Simulation summary

the short-circuited W(110)/Pca2_1-Hf0.5Zr0.5O2(001)/W(110) heterostructure (8-cation-plane ordered alloy film, W (bcc) strained to match, abrupt contacts, down-polarized single-domain state, P vs. cubic fluorite, top contact with 1/2 added N per terminal cation) was studied in RPBE on r²SCAN+rVV10 geometries (remark: not checked against measurements), where its out-of-plane electric field in the film (negative if it opposes the polarization) equals 1.7 MV/cm.

Within DFT (r2SCAN), a Zn atom (bonded to 4 O at 1.93 to 2.31 Å) in amorphous Ga-Zn-O with Ga:Zn = 2:1 (pristine structure from quench run 3) (remark: such values missed their lab check; a learned potential made the glass) is found to have a quadrupole coupling C_Q of ⁶⁷Zn of 33.8 MHz and a field-gradient asymmetry η of 0.62.

Within PW6B95-D3(BJ) on a saddle from the learned potential OrbMol-v2, the gas-phase oxidative addition Rh(EtCp) + GeH4 → RhH(EtCp)(GeH3) (remark: not checked against measurements; DFT didn't confirm this saddle) is found to have a transition-state electronic energy relative to the separated reactants (triplet path, step 2 of 2) of -102.2 kJ/mol.

Within harmonic transition-state theory on RPBE//rev-vdW-DF2, surface SiH3CH3 splitting into CH3 and SiH3, all adsorbed, on Co/Si-terminated CoSi(100) precovered with 8.5 Cl per nm² (1.17 nm² surface supercell) (remark: the surface itself rearranges; the saddle has no imaginary mode on a rigid slab; the layer rearranges into a higher form than its reference, and a lower one may exist) is found to have a log10 of the backward rate constant in s⁻¹ (300 °C, per site at unit coverages) of 1.0.

An isolated [100] nanowire with a diameter of 0.96 nm, made of Os-Al compound OsAl [Pm-3m, cubic] (16 atoms per unit cell, composition Al8Os8) was studied in RPBE on rescaled r²SCAN geometries (remark: this method missed its lab check on elements' work functions; partly reconstructed from the ideal cut), where its work function equals 4.10 eV.

Within DD-r²SCAN, Fe in an interstitial position in α-alumina [R-3c, rhombohedral] (M_tot = 0 μ_B at q = +2, M_tot = 1 μ_B at q = +1, metastable state at q = +1) (remark: the spin is unsure; a lower electronic state was found; such values missed their lab check) is found to have a vertical emission energy if radiative (electron capture at charge +2) of 2.38 eV, a vertical photoionization energy (electron release from charge +1) of 5.89 eV, a vertical emission energy if radiative (hole capture at charge +1) of 4.26 eV and a vertical photoionization energy (hole release from charge +2) of 7.77 eV.

Random substitution of cobalt by copper in cobalt disilicide [Fm-3m, cubic] (9% of Co sites, equivalent to 2.9 per 100 total lattice sites) was studied in DFT (PBEsol), where its density of states at the Fermi level equals 0.28 states/(eV atom).

The etch reaction AlF3(s) + 3 CF3COOH(g) → Al(CF3COO)3(g) + 3 HF(g) of AlF3 (bulk) [R-3c] was studied in HSE06-D3(BJ)//r²SCAN+rVV10 (remark: only r2SCAN+rVV10 has a lab check's verdict), where its overall reaction energy per atom removed equals 3.10 eV.

Vanadium substituting for Ti in cubic strontium titanate was studied in DD-RSH-CAM (remark: this charge state isn't settled), where its distance from the V atom to its nearest neighbour, O (charge +1) equals 1.71 Å, its displacement of the V atom from the lattice site (charge +1) equals 0.15 Å, its distance from the V atom to its nearest neighbour, O (charge 0) equals 1.85 Å, its displacement of the V atom from the lattice site (charge 0) equals 0.00 Å, its distance from the V atom to its nearest neighbour, O (charge -1) equals 2.00 Å and its displacement of the V atom from the lattice site (charge -1) equals 0.00 Å.

the gas-phase dissociation BCl2(hfac)⁺ → BCl2 + hfac⁺ (rearranged) (hfac: hexafluoroacetylacetonato) was studied in ωB97M-V//ωB97X-D3(BJ) (remark: not checked against measurements), where its dissociation energy at 0 K equals 5.47 eV.

Li-Y co-doped wurtzite ZnO with 4.17% Li and 4.17% Y on the cation sites (fully relaxed, one Zn44Li2Y2O48 SQS, lowest unconstrained polarization switching pathway found for 48 f.u.) was studied in r²SCAN+rVV10 (remark: not checked against measurements), where its switching barrier equals 55.1 meV per formula unit.

Co substituting for Hf in HZO [Pc, monoclinic] (polar orthorhombic phase, Hf and Zr in alternate (001) planes, charge 0, spin 5/2, about C1 symmetry, nucleus: Hf with 7 O at 2.01 to 2.35 Å, 3.97 Å from the atom with the most spin) was studied in hybrid DFT (HSE06) (remark: hardly checked against measurements for such a metal; a lower, rearranged state exists; the isotropic part lacks core polarization), where its principal ¹⁷⁷Hf hyperfine value (smallest in size) equals -2.21 MHz, its principal ¹⁷⁷Hf hyperfine value (middle in size) equals -2.27 MHz and its principal ¹⁷⁷Hf hyperfine value (largest in size) equals -2.37 MHz.

Within PBEsol ΔSCF on r²SCAN+rVV10 geometries, a surface O atom (bonded to Ti, and to Ti of the adsorbate; level with the adsorbate-free surface's top heavy atom; one of 2 alike) beside the adsorbed product of the step O-H* + O-TiI3* → (O)2TiI2* + HI (earlier: TiI4 binds at O-H and loses I as HI) on hydroxylated anatase TiO2(001), with 4.7 terminal OH per nm² (coverage 0.78 per nm²) (remark: its lab check passed, but had no case like this; the real surface's full reconstruction is left out; the product may have lower forms) is found to have a core-level O 1s binding energy (from the vacuum level of the adsorbate-free surface, calibrated to one measured line) of 536.00 eV and a core-level O 1s binding-energy shift (relative to the substrate's own line) of 0.32 eV.

Al on C's site next to O on C's site in C [Fd-3m] (charge -1, Cs symmetry) was studied in HSE06 at r²SCAN's lattice, where its mean distance from O to 2 C neighbours (for the defect's O) equals 1.392 Å.

Within r²SCAN on HSE06 geometries, Tc on Zr's site in monoclinic ZrO2 [P21/c] (charge +1, spin 1, about C1 symmetry, nucleus: O with 1 Tc at 2.09 Å and 3 Zr at 2.19 to 2.34 Å, 2.09 Å from the atom with the most spin) (remark: in a test radical the isotropic part was over 25% off the all-electron value) is found to have an isotropic ¹⁷O hyperfine coupling a of -5.09 MHz and an axial ¹⁷O hyperfine coupling b (A∥ = a + 2b) of 3.16 MHz.

Within r²SCAN+rVV10, a C atom (in C3H9Si; bonded to 3 H and Si) of reacted SiMe3Cl (split into C3H9Si (on Ta) and Cl (on Ta)) on bare Ta(110) (coverage 0.81 per nm²) (remark: other products may be lower) is found to have a shortest bond length C-H of 1.09 Å, a longest bond length C-H of 1.10 Å, a bond length C-Si of 1.89 Å and a height above the adsorbate-free surface's top heavy atom of 3.5 Å.

Intact adsorbed SiH3(NMe2) on bare AlN(10-10) (coverage 1.08 per nm²) was studied in r²SCAN on r²SCAN+rVV10 geometries (remark: at best metastable, as a reacted form is lower), where its shift of the vacuum level by the adsorbate (relative to the adsorbate-free surface) equals -0.30 eV.

An O atom (bonded to 2 Ga and 1 Zn; 3.75 Å from the defect) at an O vacancy with one H 2.2 Å away (charge -1; as H on metal; the missing O was bonded to 1 Ga and 3 Zn; the metals nearest to the vacant site are Zn at 1.5 Å, Zn at 1.9 Å, Zn at 2.1 Å, Ga at 2.3 Å and Ga at 3.4 Å) in amorphous Ga-Zn-O with Ga:Zn = 1:1 was studied in DFT (r2SCAN) (remark: not checked against measurements; a learned potential made the glass; the structure isn't a minimum in HSE06; metals trap two of the electrons; without the cell's charged background, about 0.2 eV higher per unit of positive charge; with the core hole its sign may differ), where its initial-state O 1s binding-energy shift (relative to its element's mean in the defect-free film) equals -0.12 eV and its initial-state O 1s binding-energy shift (relative to the same atom without the defect) equals -0.16 eV.

Within RPBE on rescaled r²SCAN geometries, interstitial S in MoN [Pnma] (most stable site, S taken from H2S with release of H2) (remark: not checked against measurements; the defect's cell may have distorted, which slightly raises its energy; the small cell strains the interstitial, raising its energy) is found to have a solution energy (without zero-point energy) of 4.32 eV and a solution energy (with zero-point energy from r2SCAN) of 4.27 eV.

A Hf atom (bonded to 6 O at 2.01 to 2.31 Å and 1 F at 2.08 Å; bonded to the added F; 2.7 Å into the orthorhombic Hf0.5Zr0.5O2 from the electrode's outer plane that the polarization points towards) at F on O's site (3.8 Å into the orthorhombic Hf0.5Zr0.5O2 from the electrode's outer plane that the polarization points towards) in a stack of orthorhombic Hf0.5Zr0.5O2 slab between the (111) surfaces of two TiN electrodes, with a further 5.6 O atoms per square nanometre was studied in DFT (r2SCAN) (remark: one small model of the interface; the oxide has a head-to-head domain wall), where its Bader charge of Hf (ground state) equals 2.65 e and its gain of electrons on the atom with a core hole (in the bands within about 1 eV of the Fermi level) equals 0.81.

Within DFT (r2SCAN), an O atom (bonded to 2 Ga and 1 Zn at 1.84 to 1.97 Å) in amorphous multicomponent oxide with In, Ga and Zn cations in a mole ratio of 2:1:3 (pristine structure from quench run 4) (remark: such values missed their lab check; a learned potential made the glass) is found to have a quadrupole coupling C_Q of ¹⁷O of 4.74 MHz and a field-gradient asymmetry η of 0.51.

Within r²SCAN+rVV10, a wurtzite AlN (0001) slab model (space group P63mc, 7 cation layers, no substrate) (2×2 cell of 33 Å², terminated by 3 OH⁻ (positive face) and 3 H⁺ (negative face), with 1 Al replaced by La in the surface cation layer at the positive face) (remark: not checked against measurements; includes a lasting rearrangement of the host) is found to have a mean change on doping in the bond vectors of cation layer 7 (counted from the polarization's positive face) of 0.00 Å.

Within rev-vdW-DF2, adsorbed Al(Me-amd)Cl2 on CoAl(110) with Al/Co termination (Me-amd: N,N'-dimethylacetamidinate) (remark: this method missed its lab check on binding energies) is found to have a harmonic free energy of adsorption at 10 Pa (300 °C) of -0.09 eV and a harmonic free energy of adsorption at 10 Pa (400 °C) of 0.23 eV.

Within r²SCAN+rVV10//rev-vdW-DF2, the reaction Si3H8* → SiH3SiH2* + SiH3* on Si-terminated MnP-type RhSi(011) (axes b < a < c) precovered with 4.4 CH2CHCH2 per nm² (1.58 nm² surface supercell) (remark: the same calculation in rev-vdW-DF2 missed its lab check on clean surfaces' barriers; the layer rearranges into a higher form than its reference, and a lower one may exist; no saddle, and the path may rise further) is found to have an energy of the proposed path's top above the separately adsorbed products of 4.46 eV.

Within one-shot HSE06 on r²SCAN+rVV10 orbitals and geometries, an antipolar Pbca HfO2 (201) slab in vacuum (8 cation layers) (reference cell for hkl: 10.0 × 5.2 × 5.0 Å, adsorbate loading per face: 6 H2O per 74 Å²) (remark: the same calculation in r2SCAN+rVV10 missed its lab check) is found to have a surface energy (mean of both faces, relative to the crystal and free H2O at 0 K) of -0.05 J/m² and an energy change from the bare film (per H2O taken up, negative if favorable) of -1.265 eV.

Within DFT (PBEsol), the band of the Si-H stretch of SiH3 bonded to O (the 3rd highest in wavenumber of 3 such; one mode per cell) at the reacting site after the step O-H* + SiH3(NiPr2) → O-SiH3* + HNiPr2 on OH-terminated amorphous InGaZnO4 (6.9 OH nm⁻²) (1.2 nm² supercell) (remark: not checked against measurements; one small patch, and a learned potential made the glass; the product may have lower forms; rough, from few k-points) is found to have an infrared intensity (per cell, summed over both in-plane directions) of 480 km/mol.

the •Si≡Si3 defect near the HfO2/Si(001) interface (0.6 Å into the Si from interface 1, the upper (001) face of Si against HfO2, total charge 0, reaction: Si-F + H2O → Si-OH + HF) was studied in hybrid DFT (HSE06) (remark: one path at one site in one model; the bonds that change differ from those named; an end point may not be fully relaxed; more than one step, with one saddle converged; not checked against measurements), where its forward barrier equals 0.89 eV.

Within RPBE//rev-vdW-DF2, the reaction Ru(C6H6)(chd)* → Ru(cyclo[CCHCHCHCHCH])(chd)* + H* on Al-terminated RuAl(100) precovered with 1.9 CH3CH(CH2)CH3 per nm² (1.61 nm² cell, chd: 1,3-cyclohexadiene) (remark: the barrier may be too low, as DFT didn't follow the whole path; any barrier to entering the layer is left out) is found to have an energy of the transition state relative to the gas-phase reactant of 1.51 eV.

The band of the rock of CH3 bonded to C (mixed with the rock of CH3 bonded to N; the lower in wavenumber of 2 such; one mode per cell) at the reacting site after the step O-H* + (O)2Hf(NEtMe)2* → (O)3Hf(NEtMe)* + HNEtMe (earlier: Hf(NEtMe)4 binds at O-H and loses NEtMe as HNEtMe, then the grafted group loses NEtMe as HNEtMe to another O-H) on OH-terminated amorphous SiO2 (4.1 OH nm⁻²) (1.5 nm² supercell) was studied in r²SCAN+rVV10 (remark: not checked against measurements; one small patch, and a learned potential made the glass; the product may have lower forms), where its infrared intensity (per cell, field normal to the surface) equals 0.9 km/mol.

Within optB88-vdW//rev-vdW-DF2, MoO2(acac)2 adsorbed on Mo(321) precovered with 9.0 NH per nm² (1.67 nm² cell, acac: acetylacetonate) (remark: the same calculation in rev-vdW-DF2 missed its lab check on clean surfaces; the layer rearranges into a higher form than its reference, and a lower one may exist; an adsorbed state may be short-lived; the search may have missed a lower arrangement of the layer; it binds differently on the clean surface) is found to have a change in adsorption energy from the clean surface (positive if weaker) of 3.09 eV.

Within harmonic transition-state theory on r²SCAN+rVV10//rev-vdW-DF2, SiH4* → SiH3* + H* on Si-terminated IrSi(011) (b < a < c) with 7.6 Si nm⁻² preadsorbed (1.57 nm² surface supercell) (remark: the same calculation in rev-vdW-DF2 missed its lab check on clean surfaces' barriers) is found to have a log10 of the forward rate constant in s⁻¹ (200 °C) of 9.5, a log10 of the forward rate constant in s⁻¹ (300 °C) of 9.7, a log10 of the forward rate constant in s⁻¹ (400 °C) of 9.9, a log10 of the backward rate constant in s⁻¹ (300 °C, per site at unit coverages) of 1.0 and a log10 of the reaction probability per collision from the gas (300 °C) of -1.5.

Within DFT (r2SCAN), a Ga atom (bonded to 4 O; to 5 O without the defect; 2.38 Å from the defect) at an O vacancy (charge +2; the missing O was bonded to 3 Ga; nearest metals Ga at 1.9 Å, Ga at 2.1 Å, Ga at 2.4 Å, Ga at 3.5 Å and Ga at 3.5 Å) in amorphous-phase Ga2O3 (remark: not checked against measurements; a learned potential made the glass; without the cell's charged background, about 0.2 eV higher per unit of positive charge; with the core hole its sign may differ) is found to have an initial-state Ga 1s binding-energy shift (relative to its element's mean in the defect-free film) of 0.23 eV and an initial-state Ga 1s binding-energy shift (relative to the same atom without the defect) of 0.65 eV.